[r2SCAN+rVV10] SnFe5 (No. 65): net spin moment = 2.23 μB per atom